Task: estimate the HSE result for a Cd substitutional on Si (Cd_Si) in alpha-Si3N4 (6c site, 4-fold coordinated by nitrogen, average site–N distance 1.73 Å) (remark: this charge state isn't settled).
Answer: distance of the Cd atom from the lattice site, charge 0 0.11 Å